monoclinic NiWO₄(010)/rhombohedral MnTiO₃(0001) junction; r2SCAN+rVV10 with HSE06 band edges; valence-band offset (film minus the substrate): -1.46 eV; conduction-band offset (film minus the substrate): -0.93 eV
tetragonal La₂Pd₂O₅(110)/orthorhombic LaRhO₃(110) junction; r2SCAN+rVV10 with HSE06 band edges; valence-band offset (film minus the substrate): -0.76 eV; conduction-band offset (film minus the substrate): -0.05 eV
orthorhombic Na₃AgO₂(110)/cubic ZnGa₂O₄(100) junction; r2SCAN+rVV10 with HSE06 band edges; valence-band offset (film minus the substrate): 2.00 eV; conduction-band offset (film minus the substrate): -0.13 eV
P63mc BeO(11-20) on R-3m CaCN2(11-20); r2SCAN+rVV10 with HSE06 band edges; valence-band offset (film minus the substrate): -2.65 eV; conduction-band offset (film minus the substrate): 2.09 eV
orthorhombic Cs₂Se₃(110)/tetragonal CaGeN₂(100) junction; r2SCAN+rVV10 with HSE06 band edges; valence-band offset (film minus the substrate): 0.19 eV; conduction-band offset (film minus the substrate): -2.18 eV
rhombohedral Cs₂O(101̄4)/rhombohedral CuAlO₂(011̄2) junction; r2SCAN+rVV10 with HSE06 band edges; valence-band offset (film minus the substrate): 0.43 eV; conduction-band offset (film minus the substrate): -0.80 eV
tetragonal RbN₃(100)/rhombohedral Bi₂Se₃(0001) junction; r2SCAN+rVV10 with HSE06 band edges; valence-band offset (film minus the substrate): -0.40 eV
cubic PbS(110)/orthorhombic CaB₂O₄(001) junction; r2SCAN+rVV10 with HSE06 band edges; valence-band offset (film minus the substrate): 3.48 eV
I-42d AgInSe2(110) on F-43m CuI(110); r2SCAN+rVV10 with dielectric-dependent hybrid r2SCAN band edges (remark: not checked against measurements); valence-band offset (film minus the substrate): -0.24 eV; conduction-band offset (film minus the substrate): -2.14 eV
rhombohedral RbLuS₂(0001)/rhombohedral BaSiF₆(112̄0) junction; r2SCAN+rVV10 with HSE06 band edges; valence-band offset (film minus the substrate): 8.19 eV; conduction-band offset (film minus the substrate): 1.10 eV
cubic Cu₃TaS₄(110)/rhombohedral Ga₂O₃(011̄2) junction; r2SCAN+rVV10 with HSE06 band edges; valence-band offset (film minus the substrate): 2.53 eV; conduction-band offset (film minus the substrate): 0.74 eV
orthorhombic CaBr₂(100)/tetragonal Ba₂OTe(001) junction; r2SCAN+rVV10 with HSE06 band edges; valence-band offset (film minus the substrate): -4.04 eV; conduction-band offset (film minus the substrate): -0.57 eV
Pmc21 AlInN2(010) [wurtzite (10-10)] on F-43m GaN(111)A; r2SCAN+rVV10 with HSE06 band edges; valence-band offset (film minus the substrate): -0.04 eV; conduction-band offset (film minus the substrate): -0.53 eV
tetragonal ZnSnP₂(100)/tetragonal ZnSiAs₂(100) junction, fit 3; r2SCAN+rVV10 (remark: not checked against measurements); valence-band offset (film minus the substrate): -0.16 eV; conduction-band offset (film minus the substrate): -0.20 eV
hexagonal Si₃N₄(112̄0)/tetragonal CdGeAs₂(101) junction; r2SCAN+rVV10 with HSE06 band edges; valence-band offset (film minus the substrate): -0.69 eV; conduction-band offset (film minus the substrate): 4.64 eV
P-62m CaAgP(0001) on P63/mmc Sc2O2S(0001); r2SCAN+rVV10 with HSE06 band edges; valence-band offset (film minus the substrate): 3.15 eV; conduction-band offset (film minus the substrate): 0.05 eV
cubic GeTe(100)/orthorhombic Zn₂SnO₄(001) [spinel (100)] junction; r2SCAN+rVV10 with HSE06 band edges; valence-band offset (film minus the substrate): 2.70 eV; conduction-band offset (film minus the substrate): 0.16 eV
R-3 CaSnO3(10-14) on P-4m2 InGaSb2(100) [zincblende (110)]; r2SCAN+rVV10 with HSE06 band edges; valence-band offset (film minus the substrate): -3.68 eV; conduction-band offset (film minus the substrate): 1.02 eV
P63/m PrBr3(11-20) on I-4 BAsO4(100); r2SCAN+rVV10 with HSE06 band edges (remark: 4f levels left out); valence-band offset (film minus the substrate): 3.71 eV; conduction-band offset (film minus the substrate): 1.27 eV
cubic NaCl(110)/hexagonal SrAgP(101̄0) junction; r2SCAN+rVV10 with HSE06 band edges; valence-band offset (film minus the substrate): -5.62 eV; conduction-band offset (film minus the substrate): 0.12 eV
tetragonal MgGeAs₂(001)/cubic InAs(100) junction; r2SCAN+rVV10 with HSE06 band edges (remark: not checked against measurements); valence-band offset (film minus the substrate): -0.20 eV; conduction-band offset (film minus the substrate): 1.02 eV
tetragonal La₂O₂Te(103)/orthorhombic BaZnF₄(010) junction; r2SCAN+rVV10 with HSE06 band edges; valence-band offset (film minus the substrate): 5.37 eV; conduction-band offset (film minus the substrate): 0.82 eV
tetragonal ZnSnP₂(110)/tetragonal ZnGeAs₂(110) junction; DFT-HSE06 (remark: not checked against measurements); valence-band offset (film minus the substrate): -0.40 eV; conduction-band offset (film minus the substrate): 0.28 eV
R-3m GeSb2Te4(0001) on R-3 YI3(0001); r2SCAN+rVV10 with HSE06 band edges; valence-band offset (film minus the substrate): 2.09 eV
tetragonal ZnGeP₂(100)/cubic CuCl(100) junction, fit 2; DFT-HSE06 (remark: this method missed its lab check); valence-band offset (film minus the substrate): -0.46 eV; conduction-band offset (film minus the substrate): -0.95 eV
cubic RuSi(110)/tetragonal AlGaAs₂(100) [zincblende (110)] junction; r2SCAN+rVV10 with HSE06 band edges; valence-band offset (film minus the substrate): 0.71 eV; conduction-band offset (film minus the substrate): -0.34 eV
tetragonal AgGaS₂(101)/cubic RuSe₂(100) junction; r2SCAN+rVV10 with HSE06 band edges; valence-band offset (film minus the substrate): 0.08 eV; conduction-band offset (film minus the substrate): 1.13 eV
cubic La₂O₃(110)/tetragonal CdSiAs₂(110) junction; r2SCAN+rVV10 with HSE06 band edges; valence-band offset (film minus the substrate): -2.68 eV; conduction-band offset (film minus the substrate): 0.78 eV
C2/m Ga2O3(100) on Fm-3m MgO(100); r2SCAN+rVV10 with HSE06 band edges (remark: this method missed its lab check); valence-band offset (film minus the substrate): -0.53 eV; conduction-band offset (film minus the substrate): -3.05 eV
R3m MoS2(0001) on Pnma SnSe(100); r2SCAN+rVV10 with HSE06 band edges; valence-band offset (film minus the substrate): -0.70 eV; conduction-band offset (film minus the substrate): -0.27 eV
cubic K₂PdCl₆(100)/cubic CaO(100) junction; r2SCAN+rVV10 with HSE06 band edges; valence-band offset (film minus the substrate): -1.14 eV; conduction-band offset (film minus the substrate): -4.31 eV
R-3c LaAlO3(10-14) on P31c Si3N4(10-10); r2SCAN+rVV10 with HSE06 band edges; valence-band offset (film minus the substrate): -1.95 eV; conduction-band offset (film minus the substrate): -2.85 eV